Computed values

| crystal | symmetry | theory | valence-band spin splitting [meV] | spin-splitting coefficient αVB [eV Å] | conduction band spin-splitting energy [meV] | conduction-band spin-splitting coefficient α [eV Å] |
|---|---|---|---|---|---|---|
| LiNO₂·H₂O | P2₁/c | r2SCAN + spin-orbit coupling | 0.00 | 0.00 | 0.00 | 0.00 |